Calculated properties

* short-circuited capacitor of tetragonal P4mm PbTiO3(001) with VN(001) electrodes, 16 cation planes thick, ending in TiO2 below and PbO above, rock-salt VN strained to fit the film, abrupt single-domain model, polarized away from the top interface: r2SCAN+rVV10 (remark: not checked against measurements; the electrode is strained by up to 5.3%; carriers spilled into the film in r2SCAN+rVV10, so barriers and fields reflect a pinned band edge, not the interface) out-of-plane polarization at the film center normalized to the bulk value 98 %
* (001)-oriented polar orthorhombic HfO2 (space group Pca2_1) between short-circuited (110)-oriented tungsten electrodes, 8 cation planes thick, bcc W strained to fit the film, abrupt single-domain model, polarization counted from cubic fluorite, with 1 O added for each outermost cation at its top interface, polarized away from the top interface: r2SCAN+rVV10 (remark: not checked against measurements) out-of-plane polarization at the film center normalized to the bulk value 103 %